Computed values

| Crystal | Space group | Theory | Remark | ΔE_mix vs. Pm-3n Nb3Pt and Pm-3n Zr3Pt [meV atom⁻¹] |
|---|---|---|---|---|
| Zr5NbPt2 | No. 115 | hybrid DFT (HSE06) | doubtful: it includes the strain energy of another functional's geometry | 1.436 |